Computed values

C(OH)2 → C(OH) + OH (gas phase); B2GP-PLYP-D3(BJ)//ωB97X-D3(BJ) (remark: not checked against measurements); 0 K bond dissociation energy 4.57 eV
dissociation of GeCl2Br into GeClBr and Cl in the gas phase; PBE0-D3(BJ)//ωB97X-D3(BJ) (remark: not checked against measurements); 0 K bond dissociation energy 2.08 eV
the gas-phase dissociation GeBr3I → GeBr3 + I; B2GP-PLYP-D3(BJ)//ωB97X-D3(BJ) (remark: not checked against measurements); 0 K bond dissociation energy 2.45 eV
dissociation of ZnCl(NH2) into Zn(NH2) and Cl in the gas phase; CCSD(T)//ωB97X-D3(BJ) (remark: not checked against measurements); 0 K bond dissociation energy 4.69 eV
dissociation of TiF3(NH2) into TiF2(NH2) and F in the gas phase; PBE0-D3(BJ)//ωB97X-D3(BJ) (remark: not checked against measurements); 0 K bond dissociation energy 5.64 eV
gas-phase dissociation InMe(AsH3) → In(AsH3) + CH3; CCSD(T)//ωB97X-D3(BJ) (remark: not checked against measurements); 0 K bond dissociation energy 2.32 eV
gas-phase dissociation MoCl4(OEt) → MoCl4 + OEt; r2SCAN-D4//ωB97X-D3(BJ) (remark: not checked against measurements; a structure keeps a stray imaginary mode); 0 K bond dissociation energy 2.32 eV
Ir(CO)(PH3) → Ir(PH3) + CO (gas phase); r2SCAN-D4//ωB97X-D3(BJ) (remark: not checked against measurements); 0 K bond dissociation energy 2.70 eV
dissociation of MgF(OH) into Mg(OH) and F in the gas phase; PBE0-D3(BJ)//ωB97X-D3(BJ) (remark: not checked against measurements); 0 K bond dissociation energy 5.78 eV
the gas-phase dissociation MnO(OH) → Mn(OH) + O; B2GP-PLYP-D3(BJ)//ωB97X-D3(BJ) (remark: not checked against measurements); 0 K bond dissociation energy 3.88 eV
the gas-phase dissociation GeCl2(NH2)2 → GeCl2(NH2) + NH2; B2GP-PLYP-D3(BJ)//ωB97X-D3(BJ) (remark: not checked against measurements); 0 K bond dissociation energy 3.61 eV
Rh + Cl dissociation channel of the isolated RhCl molecule; B2GP-PLYP-D3(BJ)//ωB97X-D3(BJ) (remark: not checked against measurements; a ground state's spin is unsure; an atom's spin-orbit lowering may be too small); 0 K bond dissociation energy 3.47 eV